{"compound": "Al2Ni3PdHf2", "space_group": "P3m1, #156", "method": "r²SCAN+rVV10", "density of states N(E) averaged over approximately EF ± 0.4 eV [states/eV per atom]": 0.525}
{"compound": "(100) Zn5Pd6Fe surface", "space_group": "C2/m, #12", "system": "13.0 Å thin film", "method": "DFT-HSE06", "remark": "doubtful: it includes the strain energy of another functional's geometry", "surface energy σ [J/m²]": 1.2}
{"compound": "Li2SeI6", "space_group": "R-3, #148", "method": "MACE-MPA-0+D3(BJ) (machine-learned potential)", "C44 [GPa]": 5.86, "VRH Poisson's ratio": 0.275}
{"compound": "(101) Ru2SrGe2 surface", "space_group": "I4/mmm, #139", "system": "4.0 Å thin film", "method": "MACE-MPA-0 (machine-learned potential)", "surface energy σ [J/m²]": 1.4}
{"compound": "V6TeSe", "space_group": "Pm-3", "method": "PET-OMat-S (machine-learned potential)", "average volume per atom [A^3/atom]": 14}
{"compound": "(110) ordered K0.2Na0.8I surface", "space_group": "I4/mmm, #139", "system": "9.8 Å thin film", "method": "DFT-PBEsol", "surface energy σ [J/m²]": 0.1}
{"compound": "AlGaNiO4", "space_group": "Imma, #74", "method": "r²SCAN+rVV10", "remark": "not the ground state", "maximum local spin moment [Bohr magnetons]": 1.658}
{"compound": "ordered Hg0.4Zn0.6S", "space_group": "Cm, #8", "system": "gold substitutional on zinc (site 3 of 3), 1 of 9 replaced", "method": "vdW-DF-C09", "calculated largest spacing between adjacent energy levels near the Fermi level [eV]": 0.620, "calculated E_gap (HOMO-LUMO) [eV]": 0.000}
{"compound": "MgGeF4", "space_group": "P1, #1", "system": "nanosheet, 1L nanosheet", "method": "DFT-HSE06", "calculated band gap [eV]": 6.7}
{"compound": "ordered CaAuMg1.5Zn0.5Ga", "space_group": "C2, #5", "method": "DFT-r2SCAN", "bulk elastic modulus [GPa]": 59}
{"compound": "CoMo3V4", "space_group": "P4/mmm, #123", "system": "manganese substitutional on molybdenum (8-fold site), 1 of 12 replaced", "method": "DFT-PBEsol", "energy of substitution [eV]": -0.1}
{"compound": "Y6NiBr10", "space_group": "P-1", "system": "(001) surface, 8.3 Å film", "method": "DFT-HSE06", "electron affinity (EA) [eV]": 3.0}
{"compound": "Pt2RuNb", "space_group": "P4/mmm, #123", "system": "copper substitutional on platinum, x_Cu = 25%", "method": "r²SCAN+SOC", "density of states N(E) averaged over approximately EF ± 0.4 eV [states/eV per atom]": 0.426}
{"compound": "AgCoHf4", "space_group": "P4/mmm, #123", "method": "DFT-PBEsol", "bulk elastic modulus [GPa]": 134}
{"compound": "(110) In4ZnCa5 surface", "space_group": "P4/mmm, #123", "system": "10.7 Å thin film", "method": "DFT-PBEsol", "remark": "doubtful: the cells may differ in a second way, such as a distortion that only some of them made, so their differences needn't come from the stated change", "surface energy σ [J/m²]": 0.7}
{"compound": "VCrGe2O8", "space_group": "Imm2", "method": "DFT-r2SCAN", "E_form [eV/atom]": -2.1}
{"compound": "Zn3Ba4", "space_group": "R-3m, #166", "system": "neutral zinc vacancy (8-fold site), in the zinc-rich limit, using a cell of 28 atoms", "method": "DFT-HSE06", "remark": "doubtful: it includes the strain energy of another functional's geometry", "ΔEf [eV]": 0.6}
{"compound": "YVO4", "space_group": "I41/amd", "system": "Sc substituting for Y, 1 in 6", "method": "r²SCAN+rVV10", "remark": "doubtful: it includes the strain energy of another functional's geometry", "energy of substitution [eV]": 1.2}
{"compound": "(010) Cu2Ca3O5 surface", "space_group": "Immm, #71", "system": "7.6 Å thin film", "method": "r²SCAN+D4", "surface energy σ [J/m²]": 1.4}
{"compound": "AlCr3Hf2", "space_group": "R-3m, #166", "system": "germanium substitutional on aluminum, 1 of 4 replaced", "method": "DFT-r2SCAN", "density of states N(E) averaged over approximately EF ± 0.4 eV [states/eV per atom]": 1.020}
{"compound": "YPSe4", "space_group": "P-1, #2", "system": "nanosheet, 2-layer", "method": "HISS", "calculated min. direct gap [eV]": 2.510}
{"compound": "Cu5PdY6", "space_group": "Cmmm, #65", "system": "manganese substitutional on copper (site 2 of 3), 1 of 15 replaced", "method": "DFT (LDA)", "density of states N(E) averaged over approximately EF ± 0.4 eV [states/eV per atom]": 0.780, "spin polarisation near the Fermi level [%]": -9.97, "total spin magnetic moment of the cell [Bohr magnetons]": 3.316, "maximum local spin moment [Bohr magnetons]": 3.350}
{"compound": "Al2NbHf3C2", "space_group": "P3m1, #156", "system": "neutral carbon self-interstitial, 32-atom supercell, referenced to the pure elements", "method": "DFT-PBEsol", "ΔEf [eV]": 1.1}
{"compound": "(001) Al5S8 surface", "space_group": "F-43m, #216", "system": "9.8 Å thin film", "method": "DFT-HSE06", "calculated band gap [eV]": 0.0}